Computed values

Ti<sub>4</sub>PtPd<sub>3</sub>Si<sub>8</sub> (Pm), [010]–[001] shear strain: +1.2% by PET-MAD-S 1.6 (machine-learned potential) -> energy relative to the unstrained cell 0.348 meV/atom, shear stress 0.637 GPa